| compound | system | method | remark | result |
|---|---|---|---|---|
| amorphous SiO$_{2}$ with 4.1 OH/nm² | reaction [C7H5O2]* + Ru(EtCp)2 → EtCp* + [C7H5O2]Ru(EtCp) (Ru(EtCp)2 = bis(ethylcyclopentadienyl)ruthenium) at a full inhibitor layer of benzoic acid (bound by PhCOOH + OH* → C7H5O2* + H2O; 3.4 per nm²), less one molecule per cell,, 1.45 nm² cell | optB88-vdW//r2SCAN+rVV10 | not checked against measurements; one patch of a glass that a learned potential made; the slab has a lower form | reaction energy between isolated reactants and isolated products 2.78 eV |
| adsorbate-free (111) surface of CoSi$_{2}$ whose outermost trilayer is Si-Co-Si | reaction [C6H6N]* + MoCl5 → Cl* + [C6H6N]MoCl4 at a full inhibitor layer of aniline (bound by aniline → C6H6N* + H*; 3.6 per nm²), less one molecule per cell,, 1.10 nm² cell | r2SCAN+rVV10 | not checked against measurements; from a constrained structure, not a true saddle | ΔE‡ relative to the separated reactants -2.31 eV; activation energy from the adsorbed state 0.22 eV |
| hydrogen-passivated Si$_{0.5}$Ge$_{0.5}$(100)-(2×1) surface with a single H on every dimer atom | reaction Ge-H* + SiH3Cl → Ge-SiH3* + HCl, 1.22 nm² cell | optB88-vdW//r2SCAN+rVV10 | r2SCAN+rVV10 missed its lab check on barriers; one random arrangement of the alloy | activation energy from the adsorbed state 1.58 eV; ΔE‡ relative to the separated reactants 1.23 eV |
| O-Ru(C$_{5}$H$_{5}$)*-bearing amorphous Al$_{2}$O$_{3}$ (7.2 OH per nm²) from O-H* + Ru(C5H5)2 → O-Ru(C$_{5}$H$_{5}$)* + C5H6 | reaction Ru(C5H5)* + H2 → RuH* + CpH, 1.11 nm² cell | r2SCAN+rVV10 | one patch of a glass that a learned potential made; the slab has a lower form | r(Ru–H) for the bond formed, product structure 1.55 angstrom |
| amorphous HfO$_{2}$ with 6.7 OH/nm² | reaction [C4H9S]* + HfCpCl3 → Cl* + [C4H9S]Hf(C5H5)Cl2 (HfCpCl3 = trichloro(cyclopentadienyl)hafnium) at a full inhibitor layer of butanethiol (bound by BuSH + OH* → C4H9S* + H2O; 3.3 per nm²), less one molecule per cell,, 1.19 nm² cell | rev-vdW-DF2//r2SCAN+rVV10 | not checked against measurements; an unconfirmed saddle; one patch of a glass that a learned potential made | ΔE‡ relative to the separated reactants -0.10 eV; activation energy from the adsorbed state 1.19 eV |
| Ru(chd)(CO)$_{2}$*-decorated amorphous Ta$_{2}$O$_{5}$ (4.7 OH per nm²), made by Ru(chd)(CO)$_{3}$ → Ru(chd)(CO)$_{2}$* + CO | reaction Ru(chd)(CO)2* + H2 → RuH(CO)2(chd·H)* (and then RuC8H10O2 leaves to the gas), 1.27 nm² cell, gas at 10 Pa | transition-state theory on rev-vdW-DF2//r2SCAN+rVV10 | not checked against measurements; a higher saddle may lie on the way; a lower path may exist; an upper limit; one patch of a glass that a learned potential made; the precursor's own reaction is doubtful; the saddle may be that of another motion; the slab has a lower form | log10(r$_{net}$ / s⁻¹) per site at 150 °C, competing reactions neglected -5.7; log10(r$_{net}$ / s⁻¹) per site at 250 °C, competing reactions neglected -3.9; log10(r$_{net}$ / s⁻¹) per site at 350 °C, competing reactions neglected -2.6; log10(r$_{net}$ / s⁻¹) per site at 450 °C, competing reactions neglected -1.7 |
| pristine Ru(0001) | reaction Ru(tmm)(CO)3 → C7H5O3Ru* + H* (by C-H scission; Ru(tmm)(CO)3 = tricarbonyl(trimethylenemethane)ruthenium) at a full inhibitor layer of 1,3-diisopropylimidazol-2-ylidene (bound by IiPr → C9H15N2* + ½ H2; 1.9 per nm²), less one molecule per cell,, 1.57 nm² cell, gas at 10 Pa | transition-state theory on r2SCAN+rVV10 | not checked against measurements; other bonds change too; with estimated vibrations | log10(r$_{net}$ / s⁻¹) per site at 150 °C, competing reactions neglected 4.2; log10(r$_{net}$ / s⁻¹) per site at 250 °C, competing reactions neglected 4.2; log10(r$_{net}$ / s⁻¹) per site at 350 °C, competing reactions neglected 4.1 |
| Si(100)-2×1:H, with a single H on every dimer atom | reaction Si-H* + MoO2Cl2 → Si-MoO2Cl* + HCl (with one of its O inserted into a bond of the surface), 1.18 nm² cell, gas at 10 Pa | transition-state theory on optB88-vdW//r2SCAN+rVV10 | not checked against measurements; a lower, reacted state exists; a structure isn't fully relaxed; other bonds change too; with estimated vibrations | Arrhenius activation energy of the gaseous product's desorption step, 250 °C 0.42 eV; log10 k$_{des}$ (k$_{des}$ in s⁻¹) for the gaseous product at 250 °C 10.4 |
| bare TiN(100) | reaction [C6H9]* + RuO4 → [C6H9]O2RuO2* at a full inhibitor layer of 1-hexyne (bound by BuCCH → C6H9* + ½ H2; 5.6 per nm²), less one molecule per cell,, 1.78 nm² cell, gas at 10 Pa | transition-state theory on optB88-vdW//r2SCAN+rVV10 | not checked against measurements; an unconfirmed saddle; its electronic state is in doubt; other bonds change too; with estimated vibrations | log10 of the backward rate constant (s⁻¹) at 250 °C 11.1; log10 of the reaction probability at 250 °C 0.0 |
| amorphous RuO$_{2}$ film on Ru(0001) bearing 3.8 OH/nm² (model of the native oxide on Ru) | reaction O-H* + HfCl4 → O-HfCl3* + HCl at a full inhibitor layer of (dimethylamino)trimethylsilane (bound by SiMe3(NMe2) + H* → SiC3H9* + C2H7N; 2.5 per nm²), 1.57 nm² cell, gas at 10 Pa | transition-state theory on rev-vdW-DF2//r2SCAN+rVV10 | not checked against measurements; from a constrained structure, not a true saddle; its electronic state is in doubt; one patch of a glass that a learned potential made; other bonds change too; the inhibitors move aside, over an unknown barrier; the top may be a constrained point on the way into the layer; with estimated vibrations | log10(k/s⁻¹) from the adsorbed state at 250 °C 0.8 |
| pristine W(110) | reaction Hf(NMe2)4 → Hf(NMe2)3* + NMe2* (Hf(NMe2)4 = tetrakis(dimethylamido)hafnium) at a full inhibitor layer of butyltrihydroxysilane (bound by Si(nBu)(OH)3 → SiC4H11O3* + ½ H2; 5.4 per nm²), 1.48 nm² cell, gas at 10 Pa | transition-state theory on r2SCAN+rVV10 | not checked against measurements; a surface atom is drawn up, over an unknown barrier; from a constrained structure, not a true saddle; its electronic state is in doubt; with estimated vibrations | log10 of the first-order pre-exponential factor for reaction of the adsorbed species in s⁻¹ at 250 °C 8.2; log10(k/s⁻¹) from the adsorbed state at 250 °C -114.6 |
| pristine Cu(111) | HfCl4 adsorbed on a full inhibitor layer of butanoic acid (bound by nPrCOOH → C4H7O2* + ½ H2; 6.1 per nm²), less one molecule per cell,, 1.48 nm² cell | optB88-vdW//r2SCAN+rVV10 | not checked against measurements; it binds more strongly between the inhibitors | molecular adsorption energy (negative if bound) -0.46 eV |